At the B2GP-PLYP-D3(BJ)//ωB97X-D3(BJ) level, gaseous MnCp(CO)2(NCMe)⁺ (doublet, cation of: (acetonitrile)dicarbonyl(cyclopentadienyl)manganese) shows a relative electronic energy of the sextet state with respect to the doublet of 0.75 eV.
According to DFT (r2SCAN), the Ta_Al substitutional defect at the coincidence interface between NiAl(110) and O-terminated SiO2(0001) (α-quartz) (most stable site, solute coverage 1 atom per 1.74 nm², 15:8 coincidence cell, 30° rotation, SiO2 strained 2.9% and 0.8%) (remark: an idealized interface, with no sites tried inside the SiO2; the partner has distorted) has a solute-to-nearest-O distance for the Ta solute of 2.03 Å, a solute-to-nearest-Ni distance for the Ta solute of 2.47 Å, a Bader partial charge of the Ta impurity atom of 1.68 e, an atomic magnetic moment of the Ta solute, Hirshfeld partitioning of 0.00 Bohr magnetons and a Ta solute Voronoi volume of 13.8 Å^3.
At the DFT (r2SCAN) level, a near-interfacial V_O center in the Al2O3 (amorphous)/β-Ga2O3(-201) stack (1.0 Å into the a-Al2O3 from interface 2) (remark: one site in one model; one charge is only metastable; a lower structure may be missing; the same calculation in HSE06 missed its lab check) shows a (+2/+1) CTL referenced to the VBM of β-Ga2O3 of 4.06 eV and a (+2/0) CTL referenced to the VBM of β-Ga2O3 of 3.65 eV.
According to detailed balance with unit sticking on RPBE//rev-vdW-DF2, cyclo[C(CO)CHCHCHCH](ads) on Pt(111) (remark: the same calculation in rev-vdW-DF2 missed its lab check on binding energies) has a log10 of the desorption rate constant in s⁻¹ at 200 °C of 4.7, a log10 of the desorption rate constant in s⁻¹ at 300 °C of 7.3 and a log10 of the desorption rate constant in s⁻¹ at 400 °C of 9.1.
At the rev-vdW-DF2 with spin-orbit coupling level, a bilayer of GaSe-type In2SSe (S-In-In-Se from the bottom) in AbbA CaaC stacking (bottom-up stacking notation, uppercase anions) (remark: not checked against measurements) shows a VB maximum position w.r.t. the vacuum above the slab (at 0.19 of the Γ→K segment) of -5.845 eV, a projected weight of the highest-energy valence band state on layer 1 from the bottom of 60 %, a projected weight of the highest-energy valence band state on layer 2 from the bottom of 40 %, an E_CBM(Γ) − E_vac (top side) of -4.785 eV, a proportion of the conduction-band-edge state localised in layer 1 from the bottom of 38 % and a proportion of the conduction-band-edge state localised in layer 2 from the bottom of 62 %.
According to HSE06+D3(BJ), interstitial H near the interface of amorphous Al2O3 on SnO(001) (4.9 Å inside a-Al2O3 from interface 2, coordinated by 1 O (q = +1) or 2 Al (q = -1)) (remark: one site in one model; its depth differs with its charge) has a net spin polarization N↑ − N↓ in charge state -1 of 0.00 Bohr magnetons, a shortest bond length of the H atom, to Al, charge state -1 of 1.626 Å and a partial charge of the hydrogen atom from intrinsic atomic orbitals, charge state -1 of -0.26 e.
According to harmonic transition-state theory on optB88-vdW//rev-vdW-DF2, Zn(C2H5)2* + WO2Cl2* → Zn(C2H5)2Cl* + WO2Cl* on W(110) (remark: the same calculation in rev-vdW-DF2 missed its lab check on barriers; a bond is so stretched that an adsorbate may be little more than its pieces; the path's real top is probably higher; only an estimate, as no saddle converged) has a log10 of the reverse rate constant in s⁻¹ at 300 °C, per site at unit coverages of 6.6.
At the rev-vdW-DF2 level, a 5-atom magnesium cluster supported on β-Si3N4(10-10) bearing 4.5 NH2 and 4.5 NH per square nanometre (best structure from the search, no reaction with the substrate) (remark: the same calculation in r2SCAN+rVV10 missed its lab check) shows an average adatom–adatom binding energy per atom of the cluster, isolated-adatom reference (positive = attractive) of 0.37 eV, a ΔE per atom relative to bulk metal of 0.73 eV, a binding energy per atom relative to free atoms (positive = bound) of 0.64 eV and a reaction energy for dissociation into adsorbed fragments of 3 and 2 atoms of 0.89 eV.